Computed values

Task: estimate the r2SCAN result for Ba2AlNbO6 (Fm-3m).
Answer: average volume per atom 12.7 A^3/atom